{"formula": "rock-salt cadmium monosulfide(0 0 1) surface", "sg": "#225", "case": "t_film = 5.4 Å", "xc": "PBEsol", "surface energy [J/m2]": 0.34}
{"formula": "Nb", "sg": "Im-3m", "case": "(001) surface, 4.9 Å film", "xc": "PBEsol", "surface energy [J/m2]": 2.49, "experiment": "Nb (Im-3m): mean surface energy = 2.1 J/m² (high temperature, printed temperature unit doubtful)"}
{"formula": "F1 P1 Pb2(11-20) surface", "sg": "#166", "case": "t_film = 6.2 Å", "xc": "PBE", "surface energy [J/m2]": 0.53}
{"formula": "Pb1 Se2 Ta1(11-20) surface", "sg": "#187", "case": "t_film = 8.5 Å", "xc": "PET-OMAD-S (machine-learned potential)", "surface energy [J/m2]": 0.90}
{"formula": "ordered Mg0.5Zn0.5Se(10-10) surface", "sg": "#166", "case": "t_film = 4.4 Å", "xc": "r²SCAN+rVV10", "remark": "doubtful: it includes the strain energy of another functional's geometry", "surface energy [J/m2]": 0.56}
{"formula": "Al2 Cu1(1 0 0) surface", "sg": "#12", "case": "t_film = 6.7 Å", "xc": "LDA", "surface energy [J/m2]": 1.09}
{"formula": "Al1 Ga1 P1 Sb1(11-20) surface", "sg": "#156", "case": "t_film = 6.1 Å", "xc": "LDA", "remark": "doubtful: it includes the strain energy of another functional's geometry", "surface energy [J/m2]": 0.66}
{"formula": "N1 Ti1 W1(11-20) surface", "sg": "#156", "case": "t_film = 7.5 Å", "xc": "revPBE", "remark": "doubtful: it includes the strain energy of another functional's geometry", "surface energy [J/m2]": 2.53}
{"formula": "alpha-lithium metaborate(0 1 0) surface", "case": "t_film = 4.4 Å", "xc": "r²SCAN", "remark": "doubtful: the cell's symmetry or starting geometry may have kept it from a lower structure", "surface energy [J/m2]": 1.08}
{"formula": "As2 Co1 Li2 Mn1(0 0 1) surface", "sg": "#115", "case": "t_film = 12.5 Å", "xc": "PBE", "remark": "doubtful", "surface energy [J/m2]": 0.34}
{"formula": "Co1 Ge2 Pd1(0 0 1) surface", "sg": "#4", "case": "t_film = 4.9 Å", "xc": "PBEsol", "surface energy [J/m2]": 0.95}
{"formula": "B1 zirconium(III) nitride(0 0 1) surface", "case": "t_film = 9.1 Å", "xc": "SevenNet-0 (machine-learned potential)", "surface energy [J/m2]": 1.01}
{"formula": "cuprite (red copper oxide)", "case": "(1 1 1) face, t_film = 4.9 Å", "xc": "PET-MAD-S 1.6 (machine-learned potential)", "surface energy [J/m2]": 1.02}
{"formula": "α-cristobalite silicon(IV) oxide(0 0 1) surface", "case": "t_film = 8.8 Å", "xc": "MACE-MPA-0 (machine-learned potential)", "surface energy [J/m2]": 1.90, "experiment": "SiO2 (amorphous): mean surface energy = 0.26 J/m² (296 K, total surface energy (enthalpy), heat of solution)"}
{"formula": "dititanium trioxide(0001) surface", "sg": "#167", "case": "t_film = 11.5 Å", "xc": "LDA", "surface energy [J/m2]": 2.11}
{"formula": "Ag3 Au1(0001) surface", "sg": "#194", "case": "t_film = 7.0 Å", "xc": "RPBE", "remark": "doubtful: it includes the strain energy of another functional's geometry", "surface energy [J/m2]": 0.48}
{"formula": "WRuO4", "sg": "Cmmm", "case": "(100) surface, 13.5 Å film", "xc": "PBEsol", "surface energy [J/m2]": 1.44}
{"formula": "Pb2SnSe3", "sg": "Immm", "case": "(100) surface, 4.3 Å film", "xc": "PBEsol", "surface energy [J/m2]": 0.26}
{"formula": "ZrGe", "sg": "P63/mmc", "case": "(10-10) surface, 6.6 Å film", "xc": "PBE", "surface energy [J/m2]": 1.14}
{"formula": "β-copper tetraiodomercurate(1 0 1) surface", "case": "t_film = 16.2 Å", "xc": "PBEsol", "surface energy [J/m2]": 0.13}
{"formula": "TaW", "sg": "Cmmm", "case": "(010) surface, 18.5 Å film", "xc": "RPBE", "remark": "doubtful: it includes the strain energy of another functional's geometry", "surface energy [J/m2]": 2.55}
{"formula": "tungsten diarsenide(1 0 0) surface", "sg": "#12", "case": "t_film = 12.0 Å", "xc": "r²SCAN", "remark": "doubtful: it includes the strain energy of another functional's geometry", "surface energy [J/m2]": 1.22}
{"formula": "D019 Ti3Ga(0001) surface", "case": "t_film = 6.9 Å", "xc": "r²SCAN", "surface energy [J/m2]": 2.13}
{"formula": "Re3Ni", "sg": "P63/mmc", "case": "(0001) surface, 6.6 Å film", "xc": "PET-OMat-S (machine-learned potential)", "surface energy [J/m2]": 2.85}
{"formula": "CdZnS2", "sg": "P3m1", "case": "(11-20) surface, 5.9 Å film", "xc": "PBE+D3", "remark": "doubtful: it includes the strain energy of another functional's geometry", "surface energy [J/m2]": 0.66}
{"formula": "InGaAsSb", "sg": "Pmm2", "case": "(010) surface, 15.4 Å film", "xc": "PBE", "surface energy [J/m2]": 0.39}
{"formula": "C40 chromium disilicide(0001) surface", "case": "t_film = 12.6 Å", "xc": "r²SCAN", "remark": "doubtful", "surface energy [J/m2]": 1.99}
{"formula": "ordered Ga0.25Al0.75N(0 1 0) surface", "sg": "#8", "case": "t_film = 6.3 Å", "xc": "PBEsol", "surface energy [J/m2]": 2.26}
{"formula": "α-moly disilicide(0 0 1) surface", "case": "t_film = 3.9 Å", "xc": "LDA", "remark": "doubtful: it includes the strain energy of another functional's geometry", "surface energy [J/m2]": 2.58}
{"formula": "nickel monohydride(1 1 0) surface", "sg": "#225", "case": "t_film = 3.9 Å", "xc": "r²SCAN", "surface energy [J/m2]": 1.90}
{"formula": "D022 NbAl3", "sg": "I4/mmm", "case": "(100) surface, 3.8 Å film", "xc": "PBEsol", "surface energy [J/m2]": 2.19}
{"formula": "Co2 Cu1 Pt1(1 1 0) surface", "sg": "#47", "case": "t_film = 4.2 Å", "xc": "EAM (force field)", "surface energy [J/m2]": 2.25}